{"formula": "free-standing ZrO2 slab (parent phase: monoclinic P21/c, orientation: (001), cation layers: 6)", "case": "2×1 cell, bare, 1 Ba on Zr sites and 1 O vacancy per 54 Å² cell, dopants in the middle layers", "xc": "r²SCAN+rVV10", "remark": "not checked against measurements; the doped film is only metastable", "mean CN_eff(Ba)": 6.9, "average bond length d_avg at the Ba site [angstrom]": 2.580, "mean QTAIM charge of Ba [e]": 1.55, "d_min(Ba–V_O) [angstrom]": 2.35, "avg. bond-vector change (far from dopants) [angstrom]": 0.11}